Calculated properties

[DFT-r2SCAN] Cs2KCu44Ag6 (P3): volume = 16.8 Å³ per atom
[DFT-r2SCAN] Y2Ru2In (P4/mbm): volume = 21.2 Å³ per atom
[DFT-r2SCAN] Al3GeSeS (P3m1): volume = 23.7 Å³ per atom
[r2SCAN+rVV10] ZrTiMoO7 (P2_1/c, No. 14): volume = 11.9 Å³ per atom
[r2SCAN+rVV10] PbAlSbO6 (P312, No. 149): volume = 12.7 Å³ per atom
[DFT-r2SCAN] Sr2[B(OH)4](PO4) (I-4, No. 82): volume = 10.3 Å³ per atom
[DFT-r2SCAN] Cu2NiAl (P4mm, No. 99): volume = 11.6 Å³ per atom
[DFT-r2SCAN] DyUO4 (I4_1/amd, No. 141): volume = 12.6 Å³ per atom
[r2SCAN+rVV10] RbScTe2 (P63/mmc): volume = 33.6 Å³ per atom
[DFT-r2SCAN] La3O3(O2)2 (P2_1/m, No. 11): volume = 14.9 Å³ per atom
[DFT-r2SCAN] Ga18Al17Ge2As35 (P1, No. 1): volume = 22.9 Å³ per atom
[DFT-r2SCAN] ScTi3Ni12 (Im-3m, No. 229): volume = 11.6 Å³ per atom